First-principles data

crystal  symmetry  case  theory  remark  result
wurtzite AlN  P63mc  Au on Al's site, charge 0, spin 1, about C1 symmetry, nucleus: N with 3 Al at 1.86 to 1.89 Å and 1 Au at 2.18 Å, 2.18 Å from the atom with the most spin  HSE  -  isotropic ¹⁴N hfcc 11.4 MHz; dipolar hyperfine coupling T of ¹⁴N (A∥ = A_iso + 2T) 9.85 MHz; C_Q(¹⁴N) 4.20 MHz; EFG asymmetry parameter η 0.11; net unpaired spin inside the atomic Voronoi polyhedron 0.408 electrons; N_s↑ − N_s↓ in the atom's PAW sphere 0.013 electrons
beta-silicon nitride  -  Pd dopant on a Si site, charge -3, spin 1/2, about C1 symmetry, nucleus: N with 3 Si at 1.72 to 1.80 Å, 3.03 Å from the atom with the most spin  r²SCAN on HSE06 geometries  in a test radical the isotropic part was over 25% off the all-electron value  isotropic ¹⁴N hfcc 3.67 MHz; dipolar hyperfine coupling T of ¹⁴N (A∥ = A_iso + 2T) 0.47 MHz
zinc blende boron nitride  -  complex of a B vacancy and H in an interstitial position, charge 0, spin 1, about C3v symmetry, nucleus: N with 1 H at 1.02 Å and 3 B at 1.55 Å, 2.76 Å from the atom with the most spin  HSE  -  isotropic ¹⁴N hfcc -3.31 MHz; dipolar hyperfine coupling T of ¹⁴N (A∥ = A_iso + 2T) -0.28 MHz; C_Q(¹⁴N) 0.21 MHz; EFG asymmetry parameter η 0.00; net unpaired spin inside the atomic Voronoi polyhedron 0.000 electrons; N_s↑ − N_s↓ in the atom's PAW sphere -0.002 electrons
GaN (gallium(III) nitride)  -  complex of a Ca dopant on a Ga site and H in an interstitial position, charge +1, spin 1/2, about C1 symmetry, nucleus: N with 4 Ga at 1.92 to 1.96 Å, 2.92 Å from the atom with the most spin  DD-PBE0 on HSE06 geometries  -  isotropic ¹⁴N hfcc 2.84 MHz; dipolar hyperfine coupling T of ¹⁴N (A∥ = A_iso + 2T) 4.07 MHz; C_Q(¹⁴N) 0.41 MHz; net unpaired spin inside the atomic Voronoi polyhedron 0.073 electrons
Si2N2O (disilicon dinitride oxide)  Cmc21, #36  complex of an Al dopant on a Si site and a B dopant on a Si site, charge 0, spin 1, about C1 symmetry, nucleus: N with 1 B at 1.66 Å and 2 Si at 1.81 to 1.82 Å, 2.64 Å from the atom with the most spin  HSE  -  isotropic ¹⁴N hfcc 16.1 MHz; dipolar hyperfine coupling T of ¹⁴N (A∥ = A_iso + 2T) 19.0 MHz; C_Q(¹⁴N) 3.84 MHz; EFG asymmetry parameter η 0.14; net unpaired spin inside the atomic Voronoi polyhedron 0.802 electrons; N_s↑ − N_s↓ in the atom's PAW sphere 0.022 electrons